According to r²SCAN, Ta2NbMo2 (C2/m) has a DOS at the Fermi level of 0.74 per eV per atom. At the r²SCAN level, FeGa (R-3m) shows a J<sub>s</sub> of 1.03 T and a Fermi-level spin polarization of -64 %. At the r²SCAN+rVV10 level, Cs3InI4 (Cmmm) shows a zz component of the In electric-field-gradient tensor in its principal axis system of 0.76 ×10²¹ V/m², an In quadrupolar asymmetry parameter η<sub>Q</sub> of 0.47, a magnitude of e²qQ/h at the In site of 14.3 MHz and a position of the highest-frequency peak in the indium NQR spectrum of 2.34 MHz. According to r²SCAN+rVV10, Rb2K3TlBr6 (C2/m) has a calculated smallest direct band-gap energy E<sub>g</sub>,dir of 4.29 eV and a calculated E<sub>g</sub> (with SOC) of 3.94 eV. At the HSE level, Hg<sub>2</sub>GeSiAs<sub>4</sub> (I-4) shows a calculated E<sub>gap</sub> of 0.1 eV. According to r²SCAN, Y<sub>2</sub>AgZn<sub>4</sub>Al<sub>3</sub> (P-4m2) has a hyperbolic window width of 0.00 eV and an interband ε<sub>2</sub> averaged over 800–2500 nm of 29. According to r²SCAN+rVV10, SrC<sub>18</sub> (P-62m) has an optical absorption per unit volume of a small spherical particle in water between 400 and 700 nm of 21 μm²/μm³ and an optical absorption per unit volume of a small spherical particle in water between 700 and 1350 nm of 17 μm²/μm³. According to r²SCAN, V13W3 (Amm2) has a V–V nearest-neighbor distance of 2.58 Å and a minimum vanadium–tungsten bond distance d<sub>min</sub> of 2.61 Å.